Calculated properties

We ran r²SCAN+SOC on Ir2Ti3Si3 (space group Cmcm, No. 63) and found that its density of states N(E) averaged over approximately EF ± 0.4 eV is 0.611 states/eV per atom. We ran r2SCAN on a neutral Zn vacancy (site 1 of 2) in CuZn2GaSe4 (space group R3m) (32-atom cell) (remark: doubtful: the average over energy may be far from the value at the Fermi level itself, and can even change the other way) and found that its density of states N(E) averaged over approximately EF ± 0.4 eV is 0.208 states/eV per atom.